{"compound": "TaS", "space_group": "#194", "lab value": "TaS (phase not stated): density 9.2 g/cm³", "method": "r2SCAN", "volumetric mass density [g/cm³]": 11.57, "formation energy with respect to competing phases [meV/atom]": 252, "cohesive energy [eV/atom]": 6.25, "electronic DOS g(E_F) [per eV per atom]": 0.57}